PBEsol+DMFT gives tetragonal Ni2Si2Zr (I4/mmm) (-2.25% biaxial strain parallel to (110)) a largest lasting magnetic moment of any d shell in the paramagnetic regime of 0.051 Bohr magnetons, an instantaneous d-shell moment (maximum over sites) of 0.961 Bohr magnetons and a quasiparticle mass renormalisation of 1.128.
PBEsol+DMFT gives tetragonal Al2Ir3V (P4/mmm) a largest lasting magnetic moment of any d shell in the paramagnetic regime of 0.338 Bohr magnetons, an instantaneous d-shell moment (maximum over sites) of 1.877 Bohr magnetons and a quasiparticle mass renormalisation of 1.253.
PBEsol+DMFT predicts that tetragonal AgCuMnSe4Sn (I-4) has a largest lasting magnetic moment of any d shell in the paramagnetic regime of 4.512 Bohr magnetons and an instantaneous d-shell moment (maximum over sites) of 4.555 Bohr magnetons.
PBEsol+DMFT predicts that tetragonal GeNi2SbY (I4mm) has a largest lasting magnetic moment of any d shell in the paramagnetic regime of 0.045 Bohr magnetons, an instantaneous d-shell moment (maximum over sites) of 0.947 Bohr magnetons and a quasiparticle mass renormalisation of 1.177.
PBEsol+DMFT predicts that trigonal MgMnO6Te (P312) (remark: not the ground state) has a largest lasting magnetic moment of any d shell in the paramagnetic regime of 2.946 Bohr magnetons and an instantaneous d-shell moment (maximum over sites) of 3.147 Bohr magnetons.
PBEsol+DMFT predicts that orthorhombic CoGe4La2Mn3 (C222) has a largest lasting magnetic moment of any d shell in the paramagnetic regime of 3.439 Bohr magnetons and an instantaneous d-shell moment (maximum over sites) of 3.618 Bohr magnetons.
PBEsol+DMFT predicts that Ru5Pt3 (P-6m2) has a largest lasting magnetic moment of any d shell in the paramagnetic regime of 0.143 Bohr magnetons, an instantaneous d-shell moment (maximum over sites) of 1.598 Bohr magnetons and a quasiparticle mass renormalisation of 1.120.
PBEsol+DMFT gives hexagonal B2Co3Y (P6/mmm) a largest lasting magnetic moment of any d shell in the paramagnetic regime of 0.145 Bohr magnetons, an instantaneous d-shell moment (maximum over sites) of 1.420 Bohr magnetons and a quasiparticle mass renormalisation of 1.322.
PBEsol+DMFT gives orthorhombic NV4 (Cmmm) a largest lasting magnetic moment of any d shell in the paramagnetic regime of 0.151 Bohr magnetons, an instantaneous d-shell moment (maximum over sites) of 1.875 Bohr magnetons and a quasiparticle mass renormalisation of 1.316.
PBEsol+DMFT predicts that tetragonal InPd2Ta (P4/mmm) has a largest lasting magnetic moment of any d shell in the paramagnetic regime of 0.019 Bohr magnetons, an instantaneous d-shell moment (maximum over sites) of 0.743 Bohr magnetons and a quasiparticle mass renormalisation of 1.011.
PBEsol+DMFT predicts that Cr3N (P6322) (-1.5% biaxial strain in the (0001) plane) has a largest lasting magnetic moment of any d shell in the paramagnetic regime of 0.327 Bohr magnetons, an instantaneous d-shell moment (maximum over sites) of 2.039 Bohr magnetons and a quasiparticle mass renormalisation of 1.441.
PBEsol+DMFT gives tetragonal MgPd2Pt (P4/mmm) (-2% biaxial strain parallel to (001)) a largest lasting magnetic moment of any d shell in the paramagnetic regime of 0.053 Bohr magnetons, an instantaneous d-shell moment (maximum over sites) of 0.624 Bohr magnetons and a quasiparticle mass renormalisation of 1.046.